{"compound": "Ir4Cr", "space_group": "I4/m", "method": "DFT (r2SCAN)", "remark": "doubtful: it includes the strain energy of another functional's geometry", "formation energy [eV/atom]": -0.1}
{"compound": "C2H7N3O2", "space_group": "P-1", "method": "HSE06+D3(BJ)", "theoretical minimum vertical band gap [eV]": 5.280, "hole effective mass (harmonic mean over directions) [m0]": 3.647}
{"compound": "Al4ScLa", "space_group": "Pmma", "method": "DFT-PBEsol", "volume [Å³/atom]": 20}
{"compound": "Zn4PbSe5", "space_group": "I-4m2", "method": "AM05", "hole effective mass (harmonic mean over directions) [m0]": 0.262}
{"compound": "Cu2Sb-type AlMnGe", "method": "DFT-PBEsol", "length of lattice vector a [angstrom]": 3.848, "lattice parameter c [angstrom]": 5.827, "density [g/cm3]": 5.949, "mean NN distance [angstrom]": 2.506, "shortest Ge–neighbor distance in the first coordination shell [angstrom]": 2.500, "first-shell Ge bond distance (max.) [angstrom]": 2.723, "measured": "a = 3.914, c = 5.933 Å (Cu2Sb type), density 5.65 g/cm³ (tetragonal)"}
{"compound": "Bi2RaO6", "space_group": "P-31m", "method": "hybrid DFT (HSE06)", "formation energy [eV/atom]": -1.3}
{"compound": "CI4", "space_group": "Fdd2", "method": "rev-vdW-DF2", "me* [m0]": 0.53}
{"compound": "Au2Ta2C", "space_group": "R-3m", "method": "DFT (r2SCAN)", "incompressibility [GPa]": 202}
{"compound": "GeSe2", "space_group": "I-42d", "system": "-1% biaxial strain parallel to (110)", "method": "HISS", "theoretical band gap Eg [eV]": 3.0, "measured": "unstrained GeSe2 (amorphous): optical gap 2.2 eV (optical absorption)"}
{"compound": "RuScRb2O6", "space_group": "Fm-3m", "system": "cell parameters taken from K2ScRuO6", "method": "DFT-PBEsol", "mean density of states in a window of roughly ±0.2 eV centred on EF [states/eV per atom]": 0.385, "modulus of rigidity (Hill average) [GPa]": 93.43, "VRH-averaged elastic modulus E [GPa]": 236.0, "elastic tensor component C11 [GPa]": 319.7, "elastic tensor component C12 [GPa]": 89.16, "elastic tensor component C44 [GPa]": 81.17}
{"compound": "Hf3ZrO8", "space_group": "I-42m", "system": "+2% biaxial strain in the (001) plane", "method": "DFT (r2SCAN)", "theoretical minimum vertical band gap [eV]": 4.715}
{"compound": "CsK2MnS4", "space_group": "I-42m", "method": "hybrid DFT (HSE06)", "volume [Å³/atom]": 33}